First-principles data

HfSeS (P3m1) was studied in r²SCAN+rVV10, where its field gradient Vzz (S) equals -0.24 ×10²¹ V/m², its field gradient's asymmetry (S) equals 0.00, its quadrupole coupling size (S) equals 0.406 MHz and its highest NQR line (S) equals 0.203 MHz.
Within HSE, CaCdAsH (#166) is found to have a calculated band gap of 1.65 eV.